[r2SCAN+rVV10] monoclinic As8Te3 (space group C2/m), Va_{As} (q = 0) (site 4 of 4), cell size N_atoms = 33 (remark: doubtful: the average over energy may be far from the value at the Fermi level itself, and can even change the other way): density of states within about 0.4 eV of the Fermi level = 0.268 states/eV per atom
[rVV10+SOC] 6R-TaSe2, Gd_{Ta} (site 2 of 2), 1 of 8 replaced: density of states within about 0.4 eV of the Fermi level = 0.500 states/eV per atom, net spin moment of the cell = 7.243 μB, largest spin moment on one atom = 6.743 μB, largest orbital moment on one atom, in size = 0.023 μB
[r2SCAN meta-GGA] tetragonal Al4Co2TaTi (space group P4mm): density of states within about 0.4 eV of the Fermi level = 0.617 states/eV per atom
[r2SCAN meta-GGA] tetragonal Zn4AgPd5 (space group P4/mmm), Zn_{Pd} (q = 0) (13-fold site), cell size N_atoms = 40: density of states within about 0.4 eV of the Fermi level = 0.258 states/eV per atom
[BEEF-vdW] hexagonal Pb3Zr5S (space group P63/mcm): density of states within about 0.4 eV of the Fermi level = 0.565 states/eV per atom
[vdW-DF2] Sr2Au4Ga3Ge (space group C222), Zn substituting for Ga (4-fold site), 1 in 9 (remark: doubtful: it relaxed to a cell whose proportions differ from the given one's by over 8%): density of states within about 0.4 eV of the Fermi level = 0.486 states/eV per atom
[MGGAC] AlB2-type CrB2, Rh_{Cr}, 1 of 8 replaced: density of states within about 0.4 eV of the Fermi level = 0.312 states/eV per atom, spin polarisation near the Fermi level = 24.48 %, net spin moment of the cell = 15.71 μB, largest spin moment on one atom = 2.402 μB
[DFT (PBEsol)] hexagonal CuAuPt2 (space group P63/mmc), Zn_{Cu}, Zn doping level: 12.5%: density of states within about 0.4 eV of the Fermi level = 0.589 states/eV per atom
[DFT (PBEsol)] tetragonal Ga2NbV2 (space group P4/mbm): density of states within about 0.4 eV of the Fermi level = 0.603 states/eV per atom
[r2SCAN meta-GGA] orthorhombic SiC (space group Imm2), Si_{C} (q = 0) (site 3 of 3), cell size N_atoms = 30: density of states within about 0.4 eV of the Fermi level = 0.127 states/eV per atom
[HSE06 hybrid DFT] monoclinic Al4ZnNi2Ti (space group C2/m), Mn_{Ti}, 1 of 4 replaced: density of states within about 0.4 eV of the Fermi level = 0.273 states/eV per atom, spin polarisation near the Fermi level = 5.07 %, net spin moment of the cell = 1.577 μB, largest spin moment on one atom = 3.727 μB
[HSE06 hybrid DFT] tetragonal Cu2PtRh (space group P4/mmm), Va_{Pt} (q = 0), cell size N_atoms = 32: density of states within about 0.4 eV of the Fermi level = 0.881 states/eV per atom
[HSE06 hybrid DFT] trigonal Ga2Pt2CaBa (space group P-3m1): density of states within about 0.4 eV of the Fermi level = 0.491 states/eV per atom
[HSE06 hybrid DFT] YAu2Al2 (space group I4/mmm), neutral Al vacancy, 25-atom cell: density of states within about 0.4 eV of the Fermi level = 0.421 states/eV per atom
[optB88-vdW] rhombohedral Al7NiRu6 (space group R-3), Ge_{Al} (next to 1 Ni and 7 Ru), 1 of 14 replaced: density of states within about 0.4 eV of the Fermi level = 0.621 states/eV per atom
[r2SCAN+SOC] CaF2-type Al2Pt, Cu_{Al}, 1 of 16 replaced: density of states within about 0.4 eV of the Fermi level = 0.383 states/eV per atom
[DFT (PBEsol)] trigonal TaTiVC3 (space group P3m1): density of states within about 0.4 eV of the Fermi level = 0.356 states/eV per atom
[r2SCAN meta-GGA] ZrMoN2 (space group R-3): density of states within about 0.4 eV of the Fermi level = 0.305 states/eV per atom
[r2SCAN meta-GGA] rhombohedral In6Cu7 (space group R-3m), Hg_{In} (16-fold site), 1 of 24 replaced: density of states within about 0.4 eV of the Fermi level = 0.326 states/eV per atom
[r2SCAN meta-GGA] tetragonal ordered MgIn4.5Ga0.5 (space group P4/mmm): density of states within about 0.4 eV of the Fermi level = 0.390 states/eV per atom
[N12] tetragonal ZnNi9Sb2 (space group P4/mmm), Sn_{Zn}, 1 of 4 replaced: density of states within about 0.4 eV of the Fermi level = 0.775 states/eV per atom, net spin moment of the cell = 0.001 μB, largest spin moment on one atom = 0.000 μB
[HISS] CaScCu2Ga2 (space group P-3m1), neutral Ga-on-Sc antisite, 36-atom cell: density of states within about 0.4 eV of the Fermi level = 0.298 states/eV per atom
[DFT (PBEsol)] triclinic AlW3O8 (space group P-1): density of states within about 0.4 eV of the Fermi level = 0.307 states/eV per atom
[optB88-vdW] tetragonal Ir2SrSi2 (space group I4/mmm), N_{i} (q = 0), cell size N_atoms = 25: density of states within about 0.4 eV of the Fermi level = 0.300 states/eV per atom